HSE06 run on IrNiSi (space group F-43m), (110) surface, 7.7 Å film finished: DOS near EF (about ±0.2 eV) = 0.354 states/eV per atom
vdW-DF3-opt2 run on Ge2V3W3(10-10) (space group R32), d_slab = 7.9 Å finished: DOS near EF (about ±0.2 eV) = 0.840 states/eV per atom
HSE06 run on GdCu2In, (110) film, about 9 Å thick, with Lu for the outermost Gd finished: DOS near EF (about ±0.2 eV) = 0.397 states/eV per atom, spin polarisation in the vicinity of the Fermi level = 1.71 %, highest spin moment of any atom = 7.133 μ_B
HSE12s run on Mo2Pt5Rh2 (space group C2/m) finished: DOS near EF (about ±0.2 eV) = 0.633 states/eV per atom
PBEsol run on Co3Ni3Pd2(11-20) (space group R3m), d_slab = 3.8 Å finished: DOS near EF (about ±0.2 eV) = 1.419 states/eV per atom, highest spin moment of any atom = 1.979 μ_B
LDA run on Ir3Ti(10-11) (space group P63/mmc), d_slab = 9.6 Å finished: DOS near EF (about ±0.2 eV) = 0.807 states/eV per atom
PBEsol run on MoN4Ta3(110) (space group P2/m), d_slab = 10.0 Å finished: DOS near EF (about ±0.2 eV) = 0.398 states/eV per atom
PBEsol run on Ba9In4(101) (space group I4/m), d_slab = 16.2 Å finished: DOS near EF (about ±0.2 eV) = 1.114 states/eV per atom